First-principles data

At the r2SCAN level, ZnTe in F-43m (in tension along [100], other stresses relaxed) shows an interatomic distance of the most elongated Zn-Te neighbor pair at 0% strain in tension of 2.648 angstrom, an interatomic distance of the most elongated Zn-Te neighbor pair at 1% strain in tension of 2.651 angstrom, an interatomic distance of the most elongated Zn-Te neighbor pair at 2.5% strain in tension of 2.655 angstrom, an interatomic distance of the most elongated Zn-Te neighbor pair at 5% strain in tension of 2.665 angstrom, an interatomic distance of the most elongated Zn-Te neighbor pair at 7.5% strain in tension of 2.676 angstrom and an interatomic distance of the most elongated Zn-Te neighbor pair at 10% strain in tension of 2.688 angstrom.